First-principles data

DFT (PBE) gives the point defect Pt_Ru in Heusler TiRu2Al (substitution level 1/16) (remark: doubtful: it includes the strain energy of another functional's geometry) a substitution energy of -1.44 eV.

DFT (PBE) predicts that Zn substituting for In (site 3 of 3) in In3GaO6 (space group R3) (1 in 12) has a substitution energy of 2.37 eV.